1. ordered Hg0.2Zn0.8Te (I-4m2, #119), strained +2.4% in shear between [100] and [001]: GGA-PBEsol energy relative to the unstrained cell 1.519 meV/atom, shear stress 0.697 GPa
2. half-Heusler ScPtSb (F-43m, #216), (110) plane strained biaxially by -3%, remaining dimensions unchanged: r²SCAN energy relative to the unstrained cell 38.62 meV/atom, mean in-plane stress, positive in tension -10.32 GPa
3. SrNbNO2 (I4cm, #108), uniaxial [110] strain of +1%: GGA-PBEsol energy relative to the unstrained cell 1.020 meV/atom, uniaxial stress, positive in tension 2.493 GPa
4. MgAs2O6 (P-31m, #162), uniaxial [11-20] strain of -1.6%: SevenNet-l3i5 (machine-learned potential) energy relative to the unstrained cell 2.148 meV/atom, uniaxial stress, positive in tension -4.121 GPa